According to LAK on r2SCAN geometries, an In atom (neighbours O at 2.06, 2.08, 2.16, 2.28 and 2.38 Å; H at 2.35 Å; nearest metal Zn at 3.18 Å; 2.35 Å from the defect) at interstitial H (charge 0; as H on metal; nearest metals Zn at 1.7 Å, Zn at 1.8 Å, In at 2.4 Å, Zn at 2.5 Å and In at 3.2 Å) in InGaZnO₄ with an amorphous structure (remark: a learned potential made the glass; the isotropic part lacks core polarization; this form is never the stable one in HSE06) has a ¹¹⁵In isotropic hyperfine coupling constant of -119 MHz, a ¹¹⁵In HFCC (smallest-magnitude principal component) of -115 MHz, a principal value of A(¹¹⁵In) with the second-largest magnitude of -119 MHz and a largest-magnitude principal value of the ¹¹⁵In hyperfine tensor of -123 MHz.